Computed values

* Ruddlesden–Popper La4Co3O10 (P21/c), (10-1) surface, outermost layer O (out of LaO2), subsurface La0.5O0.5 (out of LaO2), La0.5O1.5 (out of LaO2), Co, LaO (out of LaO2), O, Co, O, LaO2, Co, LaO2, LaO2, Co, LaO2 and O: DFT-r2SCAN Δz of surface O (positive away from the slab center) -0.15 Å
* HfGe2O6 (C2/c), (100) surface, outermost layer O, subsurface Ge, O and O: DFT-r2SCAN offset of occupied surface levels above the VB edge 0.37 eV, mean of the two principal surface stresses (tension positive) -0.6 N/m
* C24H20BNa (NaTPB) (I-42m), (100) surface, outermost layer 2 H, subsurface 2 H, 2 C, 2 H, 2 C, 2 C and 2 C: r2SCAN+rVV10 surface energy γ 0.11 J/m2
* 2H-MoS2 (P63/mmc), Cl on S's site next to O on S's site: DFT-HSE06 total magnetic moment in charge state +1 0 μ_B, total magnetic moment in charge state 0 1 μ_B
* C14H18Cu2N2O14 (P-1), (010) surface, outermost layer H (out of HO), subsurface CH (out of CuCHO), 2 H, C, HO2N, 2 H, ON (out of HO2N), C, a half-occupied layer of H and CuCHO, from the bulk band edges: r2SCAN+rVV10 ionization energy 5.40 eV
* rhombohedral samarium oxyfluoride, substitutional terbium on the samarium site (Tb_Sm), growth conditions most conducive to defect formation: r2SCAN with HSE06 band edges (remark: further charges may be stable) formation energy (EF = Eg/2) 0.02 eV
* Y0.733Ca0.267Ge (Cmcm), random alloy: DFT-r2SCAN ΔEf -0.90 eV atom⁻¹
* BaMn2Sn2 (I4/mmm), (101) surface, outermost layer a half-occupied layer of Ba, subsurface Mn: DFT-r2SCAN Δz of surface Ba (positive away from the slab center) -0.24 Å
* monoclinic gallia, beryllium–iron defect pair (Be_Ga–Fe_Ga): DFT-r2SCAN (1+/0) defect level above the top of the valence band 0.71 eV, (0/1-) defect level above the top of the valence band 1.07 eV, (1-/2-) defect level above the top of the valence band 3.56 eV
* CdSnSbP (Cc), interstitial hydrogen atom (H_i), growth conditions most conducive to defect formation: r2SCAN+rVV10 with HSE06 band edges formation energy in the +1 charge state with the Fermi level at the valence band maximum 0.94 eV, formation energy in the 0 charge state with the Fermi level at the valence band maximum 1.52 eV, formation energy in the -1 charge state with the Fermi level at the valence band maximum 2.35 eV
* Cu2GaAlTe4 (I-4), (001) surface, ending in Cu (out of CuGa) over 2 Te, from the bulk band edges: r2SCAN+rVV10 E_vac − E_CBM 4.70 eV
* pyrochlore lutetium stannate, neutral oxygen vacancy (V_O), Wyckoff position 48f (0.41, 0.12, 0.12), in the O-rich limit: DFT-r2SCAN formation energy E_f 3.85 eV
* SrAs (P-62m), (10-11) surface, outermost layer a half-occupied layer of Sr, subsurface As, from the bulk band edges: r2SCAN+rVV10 ionization energy 2.79 eV
* zincite (zinc(II) oxide), gallium–sodium defect pair (Ga_Zn–Na_Zn): DFT-HSE06 total magnetic moment in charge state 0 0 μ_B
* Cd2Ge2As3P (C2), substitutional cobalt on the germanium site (Co_Ge): r2SCAN+rVV10 with HSE06 band edges ZPL (h⁺ capture at q = -2) 0.60 eV, lattice reorganization energy λ (h⁺ capture, initial q = -2) 0.04 eV, luminescence band maximum for radiative capture of a hole by the defect with charge -2 0.55 eV, full width at half maximum of the emission band at 300 K for hole capture at charge -2 0.11 eV
* CdZn4Te4S (Imm2), neutral sulfur vacancy (V_S), S-rich conditions: r2SCAN+rVV10 formation energy of the unrelaxed defect 4.12 eV, total moment difference (final − initial) 0.0 μ_B
* Hf3NbC2N2 (R-3m), (0001) surface, outermost layer N, subsurface Hf and, on the other side, outermost layer Hf, subsurface C: DFT-r2SCAN average surface energy 2.84 J/m2, average of the principal surface stresses (mean of both faces, tension positive) -1.8 N/m
* Gd2Mo2C3 (C2/m), (100) surface, outermost layer C, subsurface Gd: DFT-r2SCAN work function φ 4.84 eV
* zincblende zinc(II) selenide (F-43m), V_Zn-mediated Cu_Zn diffusion, q = -3: DFT-r2SCAN (remark: The guest and the vacancy have formal charges of one sign, so they may repel, and be kept together only by the definition) three-dimensional migration energy 1.21 eV, maximum saddle-point energy of jumps in which the solute moves 1.00 eV
* BaAgSb (P63/mmc), Ag and Sb on each other's sites, charge: 0: r2SCAN+rVV10 antisite pair formation energy (nearby sites) 2.42 eV
* Ag3Ga2AlSe6 (I-4), (105) surface, outermost layer GaSe, subsurface Se, AlSe, Ag, Se, Ag, GaSe, Se and AlSe, from the bulk band edges: DFT-r2SCAN ionization energy 5.79 eV
* CuMo3S4 (P-1), (010) surface, ending in Cu over S: DFT-r2SCAN Δz of surface Cu (positive away from the slab center) -1.00 Å
* U3Si2C2 (I4/mmm), (101) surface, outermost layer Si, subsurface C: DFT-r2SCAN mean of the two principal surface stresses (tension positive) -0.9 N/m
* HgGaSbTe (R3m): r2SCAN+rVV10 computed E_gap with SO coupling 0.00 eV